Calculated properties

formula, system, method, remark, result
clean β-Si₃N₄(10-10) surface, "surface N atom (bonded to 2 Si, and to Si of the adsorbate; level with the adsorbate-free surface's top heavy atom; one of 2 alike) beside reacted SiCl4 (split into Cl2Si (on N) and 2 × Cl (on Si)), adsorption density 0.76 nm⁻²", HSE06 ΔSCF on r2SCAN+rVV10 geometries, "its lab check passed, but had no case like this; other products may be lower", "N 1s binding energy (referenced to the vacuum level of the adsorbate-free surface, calibrated to one measured line) 403.54 eV; N 1s core-level shift with respect to the substrate line -0.05 eV"
amorphous HfO₂ with 6.7 OH groups/nm², "N atom (in C8H24N4Ta; bonded to 2 C and Ta, and to Hf of the surface) of the adsorbed product of the step O-H* + Ta(NMe2)5 → O-Ta(NMe2)4* + HNMe2, adsorption density 0.84 nm⁻²", HSE06 ΔSCF on r2SCAN+rVV10 geometries, "its lab check passed, but had no case like this; one small patch, and a learned potential made the glass; the product may have lower forms", "N 1s binding energy (referenced to the vacuum level of the adsorbate-free surface, calibrated to one measured line) 402.98 eV"